Computed values

With DD-PBE0, we obtain for hydrogen interstitial in melt-quenched amorphous InGaZnO4 (270 K/ps) (mean over sites, Fermi level at the conduction band minimum, against ½H2) (remark: a learned potential made the glass; not checked against measurements; some of its traps are shallow in r2SCAN, and may ionise in a larger cell) a defect formation energy E^f[X^q] for q = -1 of -0.01 eV.

With optB88-vdW//rev-vdW-DF2, we obtain for Ti(NH2)CpCl3 adsorbed on N/Ti-terminated TiN(100) (remark: the same calculation in rev-vdW-DF2 missed its lab check) an E_f [Ti(s)/CH4(g)/HCl(g)/NH3(g)/H2(g) references] of -2.91 eV.

Calculations on Ru(cyclo[CCH2CH2CHCHCH2CH2CH])(ads) on ruthenium (0001) with r2SCAN+rVV10//rev-vdW-DF2 (remark: the same calculation in rev-vdW-DF2 missed its lab check) yield a formation energy, ΔE_form, using solid Ru, CH4 gas and H2 gas as references of 8.17 eV.

Calculations on two H at a single O vacancy site in amorphous Ga Zn oxide with Ga and Zn in the atomic ratio 1:5 (mean over sites, Fermi level at the conduction band minimum, against ½O2 and ½H2) with HSE06 hybrid DFT (remark: a learned potential made the glass; not checked against measurements) yield a defect formation energy E^f[X^q] for q = +2 of 3.28 eV and a defect formation energy E^f[X^q] for q = 0 of 3.34 eV.

Calculations on CH3CH(CH3)NCCH3 adsorbed on Al-terminated θ-CuAl2(001) with rev-vdW-DF2 (remark: this method missed its lab check) yield an energy of formation from CH4(g), NH3(g) and H2(g) of 3.23 eV.

With r2SCAN meta-GGA, we obtain for oxygen interstitial defect in amorphous In-Ga-Zn oxide of metal composition In:Ga:Zn = 1:2:1 (at a site where it rests at charge 0 as a peroxide ion, with O bonded to Ga at 1.91 Å, Ga at 2.11 Å, and O bonded to Ga at 1.95 Å, Zn at 2.03 Å, Fermi level at the conduction band minimum, against ½O2) (remark: a learned potential made the glass; not checked against measurements, and a related check on crystals missed; one site in one model; includes a lasting rearrangement of the glass) a defect formation energy E^f[X^q] for q = -2 of -0.97 eV.

With RPBE//rev-vdW-DF2, we obtain for CH on Ir(111) with 3.9 preadsorbed C atoms per nm² (1.03 nm² cell) (remark: the same calculation in rev-vdW-DF2 missed its lab check on clean surfaces; the search may have missed a lower arrangement of the layer) an energy of formation from CH4(g) and H2(g) of 1.28 eV and an E_ads − E_ads(clean surface), positive if weaker of 0.46 eV.

With r2SCAN+rVV10//rev-vdW-DF2, we obtain for adsorbed SiBr3 on Si-terminated tetragonal MoSi2(112) (remark: the same calculation in rev-vdW-DF2 missed its lab check) an energy of formation from HBr(g), SiH4(g) and H2(g) of -3.73 eV.